V3RbO8 in No. 11, temperature: 300 by Boltzmann equation in the hybrid HSE06 → mean lattice thermal conductivity at 300 K by the Boltzmann equation in HSE06 1.19 W/(m K), lattice thermal conductivity in its worst direction at 300 K by the Boltzmann equation in HSE06 0.49 W/(m K), ratio of the best direction's lattice thermal conductivity to the worst's at 300 K by the Boltzmann equation in HSE06 3.35, mean width of the phonons, as a share of their frequency, at 300 K by the Boltzmann equation in HSE06 3.70 %, share of the lattice thermal conductivity that is tunnelling between modes at 300 K by the Boltzmann equation in HSE06 29.00 %